Simulation summary

When the lithium palladium carbide Li2PdC2 (#164) is calculated with DFT-HSE06, the theoretical least direct gap is 0.94 eV.
When AsNF8 (#1) is calculated with r2SCAN+D4, the theoretical least direct gap is 5.95 eV.
When Hg3ZnBr4 (P-1) is calculated with DFT-HSE06, the theoretical least direct gap is 2.53 eV.
When Pt6S5Br2 (#38) is calculated with HSE06+D3, the theoretical least direct gap is 2.00 eV, the density is 9.58 g/cm³ and the energy above competing phases is 8 meV/atom.
We ran DFT-r2SCAN on the cesium potassium cobalt oxide CsKCoO3 (#40) and found that its theoretical least direct gap is 1.37 eV.
When the thallium tin iridium bromide TlSnIrBr6 (#146) is calculated with DFT-HSE06, the theoretical least direct gap is 2.79 eV.
When RbBF4 (#82) is calculated with DFT-HSE06, the theoretical least direct gap is 10.45 eV.
When CaSiF6 (#148) is calculated with DFT-PBE, the theoretical least direct gap is 7.41 eV.
When CsBa2Th2NbO9 (P-3m1) is calculated with DFT-HSE06, the theoretical least direct gap is 4.48 eV, the density is 7.18 g/cm³ and the energy above competing phases is 105 meV/atom.
When the sodium sulfide Na2S (#136) is calculated with DFT-HSE06, the theoretical least direct gap is 2.83 eV.
When Dy(OH)3 (P63/m) is calculated with DFT-HSE06 (remark: 4f levels left out), the theoretical least direct gap is 6.01 eV.
We ran DFT-HSE06 on the barium calcium zirconium oxide BaCaZr2O6 (#26) and found that its theoretical least direct gap is 5.24 eV.
We ran DFT-HSE06 on the silver manganese indium telluride AgMnInTe3 (#8) and found that its theoretical least direct gap is 1.31 eV.
We ran DFT-HSE06 on Cu2SiSe3 (Cc) and found that its theoretical least direct gap is 1.40 eV.
We ran DFT-HSE06 on the strontium scandium niobium oxide Sr2ScNbO6 (#87) and found that its theoretical least direct gap is 4.58 eV.
We ran DFT-HSE06 on the rubidium potassium sodium arsenide Rb2KNa3As2 (#224) and found that its theoretical least direct gap is 1.01 eV.
We ran DFT-HSE06 on the praseodymium lutetium oxide PrLuO3 (#63) (remark: 4f levels left out) and found that its theoretical least direct gap is 3.69 eV.
We ran DFT-HSE06 on SbAsS2F2 (#26) and found that its theoretical least direct gap is 2.39 eV.
When CsVO3H2 (#63) is calculated with r2SCAN+U+rVV10, the theoretical least direct gap is 1.45 eV.
We ran DFT-HSE06 on NaAlTe2 (Pna21) and found that its theoretical least direct gap is 3.21 eV and its density is 3.66 g/cm³.
When the hafnium osmium antimonide Hf2Os3Sb2 (#160) is calculated with DFT-HSE06, the theoretical least direct gap is 0.52 eV.
We ran DFT-r2SCAN on the potassium sodium aluminum hydride K2NaAlH5 (#8) and found that its theoretical least direct gap is 0.08 eV.
We ran DFT-HSE06 on RbAgAl2S4 (I-4) and found that its theoretical least direct gap is 3.27 eV.
We ran r2SCAN+U on the cesium chromium fluoride CsCrF3 (#140) and found that its theoretical least direct gap is 2.60 eV.
We ran DFT-HSE06 on the potassium bismuth bromide K2BiBr6 (#14) and found that its theoretical least direct gap is 0.67 eV.
When Co2O(PO4) (C2/c) is calculated with r2SCAN+rVV10, the theoretical least direct gap is 0.39 eV.
When RhVO4 (P21/c) is calculated with DFT-HSE06, the theoretical least direct gap is 0.51 eV.
We ran DFT-HSE06 on the hafnium titanium oxide HfTiO4 (#13) and found that its theoretical least direct gap is 5.03 eV, its theoretical band gap with spin-orbit coupling is 4.98 eV, its density is 7.29 g/cm³ and its energy above competing phases is 27 meV/atom. In the lab, HfTiO4 (Pbcn) shows a density of 7.21 g/cm³. In the lab, HfTiO4 (orthorhombic, Pbcn) shows an optical gap of 3.42 eV (film, as deposited, indirect allowed transition, XPS Hf:Ti 0.48:0.52, optical absorption).
When the barium zirconium tin selenide BaZr2SnSe6 (#11) is calculated with HSE06+D3, the theoretical least direct gap is 0.75 eV, the density is 6.06 g/cm³ and the energy above competing phases is 36 meV/atom.
When MgScAlO4 (R3m) is calculated with DFT-HSE06, the theoretical least direct gap is 6.12 eV.
We ran DFT-PBE on BeH2B2O5 (#4) and found that its theoretical least direct gap is 6.56 eV.
When FePO4 (#62) is calculated with DFT-r2SCAN, the theoretical least direct gap is 2.49 eV.